Calculated properties

Compound & Case & Method & Cl-Li distance at the transition state (a bond that the reaction forms) [Å] & H-F distance at the transition state (a bond that the reaction forms) [Å] & H-Cl distance at the transition state (a bond that the reaction breaks) [Å] & F-Li distance at the transition state (a bond that the reaction breaks, shortest of 5) [Å] & F-Li distance at the transition state (a bond that the reaction breaks, longest of 5) [Å] & Lower bound on the transition state's imaginary frequency [cm-1] \\
\hline
LiF(100) surface & ligand transfer F* + HCl → Cl* + HF, which hands Cl to a top Li atom (originally bonded to 5 F), 1.18 nm^2 surface supercell & r²SCAN+rVV10 & 2.50 & 1.01 & 1.71 & 1.90 & 4.11 & 87 \\